- [La(C2H3O2)2(H2O)5]⁺ dissolved in water, capped square antiprismatic, singlet, ligand bound by 4 carboxyl O; ligand, in any protonation state: acetate: B3LYP-D4/C-PCM with 12 explicit outer waters mean lanthanum–carboxyl oxygen bond length 2.671 angstrom, mean La–O(H2O) bond length 2.647 angstrom, number of H-bonds donated to outer-shell waters 10, number of HOH···solute hydrogen bonds from the outer waters 8